PBE run on ZrVSiGe in Pmm2, +2.4% biaxial strain in the (001) plane finished: cell volume per atom = 16.8 Å³/atom